Calculated properties

According to r²SCAN, PdNi3Ge2Si2 (Pm, no. 6) (+2.4% biaxial strain in the (100) plane) has a D(E) averaged from about 0.2 eV below to about 0.2 eV above EF of 0.299 states/eV per atom.
At the r²SCAN level, YScIn2N4 (Cm) (+2% biaxial strain in the (100) plane, other dimensions held) shows an average nearest-neighbor distance ⟨dNN⟩ of 2.318 angstrom, a minimum first-shell coordination distance d_min of N of 2.238 angstrom and a d_max from N to its first coordination shell of 2.436 angstrom.
According to WC, LiSbS2 (Pmmm, no. 47) (at 4 GPa) has a D(E) averaged from about 0.2 eV below to about 0.2 eV above EF of 0.352 states/eV per atom and an average electron speed at the Fermi level of 5.386 10⁵ m/s.
At the GGA-PBEsol level, Pt2Ni2GeSi3 (Pm, no. 6) (-1.6% biaxial strain in the (001) plane) shows a volume of 13.5 Å^3/atom.